DFT results

When LaSiTe3 in R-3 (temperature: 300) is calculated with Boltzmann equation in PET-MAD, on a structure that the potential relaxed and DFT didn't, the coherence (tunnelling) conductivity normalised to total κL at room temperature (BTE, MLIP force constants) is 7.05 %, the relative weight of the four-phonon channel in the scattering of phonons that carry heat, from MLIP-based Boltzmann transport at room temperature is 8.8 %, the phonon mean free path at 50% cumulative lattice thermal conductivity at room temperature (BTE, machine-learning potential) is 24.2 nm, the κph(300 K) along a from Boltzmann transport with a machine-learned force field is 1.80 W/(m K), the MLIP-based phonon thermal conductivity in the b direction at room temperature from Boltzmann transport theory is 1.80 W/(m K) and the κL,c(300 K) from MLIP + phonon BTE is 0.39 W/(m K). We ran r2SCAN+U on Cs7Cu7O12(O2)2 in P-1 and found that its theoretical VBM–CBM gap is 1.24 eV.